Calculated properties

| Crystal | Case | Functional | Remark | Result |
|---|---|---|---|---|
| hydroxylated monoclinic HfO2(001), with 7.6 bridging OH per nm², then modified (OH replaced by Cl: 1.9 per nm²) | recoil ejection of HfCl from the surface, single-trajectory MD, 20.37 eV recoil of the whole HfCl group along the outward surface normal, 5 Hf-O bonds to the surface, Hf 2.25 Å below the highest atom, 1.06 nm² cell, 0 K, departing fragment including ligands taken along by the kicked atoms and excluding any that broke off | r2SCAN molecular dynamics | may be off, as the trajectory didn't conserve energy well | rise of the departing fragment at 13.3 fs 0.56 Å; rise of the departing fragment at 25.3 fs 1.02 Å; rise of the departing fragment at 40.3 fs 1.54 Å; rise of the departing fragment at 56.8 fs 2.04 Å; rise of the departing fragment at 74.8 fs 2.52 Å; rise of the departing fragment at 95.8 fs 3.02 Å |
| initially clean Si(100)-p(2×2) (asymmetric dimers) with 10.2 Br/nm² added | recoil ejection of Br from the surface, kick along the outward normal to the Br atom, which has 1 Br-Si bond to the surface and is outermost, 1.18 nm² cell at 0 K, one trajectory after a recoil of 3.014 eV, the departing fragment being the kicked atoms with any ligands that hung on them, less any that have broken away | r2SCAN molecular dynamics | - | rise of the departing fragment at 375.07 fs 3.52 Å |